Computed values

formula	case	method	remark	ligand uptake energy (negative = exothermic) [eV]
Cl-terminated (-111) surface of monoclinic HfO2 with 9.2 Cl atoms per nm²	reaction Hf(dmae)* + Cl* + Hdmae(g) → Hf(dmae)2* + HCl(g) (dmae = 2-dimethylaminoethoxide) at a top Hf atom (originally bonded to 4 O and 3 Cl), cell area 1.31 nm²	rev-vdW-DF2//r2SCAN+rVV10	not checked against measurements; includes the strain of a crowded layer; may include a rearrangement of the surface	-0.27
5-fold site of α-AlF3(01-12)	reaction AlCl* + F* + SiCl4(g) → AlCl2* + SiFCl3(g) at a top Al atom (originally bonded to 5 F), cell area 1.92 nm²	HSE06-D3(BJ)//r2SCAN+rVV10	not checked against measurements; a state may be metastable	0.01
a-Al2O3 surface, no adsorbates	reaction AlCl3* + NH3(g) → AlCl3(NH3)* at a top Al atom (originally bonded to 3 O), cell area 1.11 nm²	HSE06-D3(BJ)//r2SCAN+rVV10	not checked against measurements; a state may be metastable; one patch of a glass that a learned potential made	-1.19